{"formula": "fluorinated monoclinic HfO2(001) surface with 7.6 bridging F atoms per nm²", "case": "surface Hf atom (bonded to 4 O and 2 F, and to N of the adsorbate; 1.0 Å below the adsorbate-free surface's top heavy atom) beside intact adsorbed aniline, areal coverage of 0.95 per square nanometer", "xc": "r2SCAN ΔSCF on r2SCAN+rVV10 geometries", "remark": "its lab check passed, but had no case like this; one of several forms of this termination; the surface is metastable, as it has a lower form; less sure for a transition metal in a compound", "core-level Hf 4f7/2 binding-energy shift (relative to the substrate's own line) [eV]": -0.04, "initial-state part of the Hf 4f7/2 shift (relative to the substrate's own line) [eV]": -0.24, "final-state (screening) part of the Hf 4f7/2 shift (relative to the substrate's own line) [eV]": 0.20}